Calculated properties

Ta2PdS6 in C2/m, 2D sheet, 2L by PBE+D3(BJ) -> mean distance to the closest neighbouring atom 2.406 Å, distance between the outermost atomic planes 9.397 Å, average spacing between neighboring layers 5.743 Å
rock-salt silver chloride (001) surface, thickness t = 8.2 Å by DFT (PBEsol) -> mean distance to the closest neighbouring atom 2.696 Å, film thickness t from the outermost nuclear positions 5.576 Å, minimum interatomic distance 2.665 Å
V2C (divanadium carbide) in P-3m1, (10-10)-oriented surface, thickness t = 12.4 Å by DFT (PBEsol) -> mean distance to the closest neighbouring atom 1.985 Å, film thickness t from the outermost nuclear positions 11.01 Å, minimum interatomic distance 1.939 Å
Zr2Ti2NbN5 in Immm, (010) surface, 4.4 Å film by DFT (PBEsol) -> mean distance to the closest neighbouring atom 2.132 Å, film thickness t from the outermost nuclear positions 2.525 Å, minimum interatomic distance 2.106 Å
Ga2AlN3 (010) surface in Imm2, thickness t = 9.5 Å by DFT (PBEsol) -> mean distance to the closest neighbouring atom 1.882 Å, film thickness t from the outermost nuclear positions 7.840 Å, minimum interatomic distance 1.838 Å
GaAl2Sb2As (100) surface in Imm2, thickness t = 4.3 Å by DFT (r2SCAN) -> mean distance to the closest neighbouring atom 2.479 Å, film thickness t from the outermost nuclear positions 2.855 Å, minimum interatomic distance 2.393 Å
TaNbP2 in Pmm2, (010) surface, 14.9 Å film by DFT (r2SCAN) -> mean distance to the closest neighbouring atom 2.489 Å, film thickness t from the outermost nuclear positions 13.41 Å, minimum interatomic distance 2.376 Å
ZnTe (zinc telluride), (10-10) slab, around 11 angstroms thick, outermost tellurium swapped out for oxygen by DFT (PBE) -> mean distance to the closest neighbouring atom 2.341 Å, distance between the outermost atomic planes 6.956 Å, first-neighbor distance from a substitutional site to the film's host atoms 1.879 Å